- Rb2AgBiCl6 (space group Fm-3m), on the lattice of Cs2AgBiCl6: PBEsol electron effective mass 0.37 m_e
- osmium(IV) sulfide (space group P42/mnm, no. 136): PW91 computed band gap 0.00 eV [observed: OsS2 (Pa-3): optical gap = 2.0 eV (300 K, direct)]